Computed values

1. zinc-blende SiGe [F-43m], Sb on Si's site next to a vacancy of Ge, an ordered alloy, net spin 0 μB at charge -1 and 1 μB at charge -2: HISS (remark: it has rearranged away from the named sites; the same atoms are lower as another defect; this method missed its lab check) ε(-1/-2) − Ev 0.71 eV, Ec − ε(-1/-2) 0.65 eV